Calculated properties

Compound & Symmetry & System & Functional & Volume [Å³ per atom] \\
\hline
FeSi & Pm-3m & +1.5% biaxial strain in the (111) plane & LDA & 10 \\